First-principles data

formula & case & theory & remark & standard deviation among sites neighboring voids of the formation energy of the defect with charge 0 [eV] & standard deviation among sites neighboring voids of the formation energy of the defect with charge -1 [eV] & standard deviation among sites neighboring voids of the formation energy of the defect with charge -2 [eV] \\
\hline
an interstitial O2 molecule in amorphous Ga-Zn oxide (Ga:Zn = 1:1) & Fermi level at the conduction band minimum, against O2 gas & HISS & a learned potential made the glass; not checked against measurements, and a related check on crystals missed; without dispersion & 0.28 & 0.49 & 0.42 \\
interstitial molecular O₂ in amorphous In-Ga-Zn-O with In:Ga:Zn of 1:4:1 & relative to O₂ in the gas phase, for E_F at the conduction band minimum & r²SCAN & a learned potential made the glass; not checked against measurements, and a related check on crystals missed; without dispersion & 0.34 & 0.31 & 0.23 \\
molecular O₂ at an interstitial site in a-Ga-Zn-O (Ga:Zn atomic ratio 1:2) & relative to O₂ in the gas phase, for E_F at the conduction band minimum & HISS & a learned potential made the glass; not checked against measurements, and a related check on crystals missed; without dispersion & 0.33 & 0.37 & 0.37 \\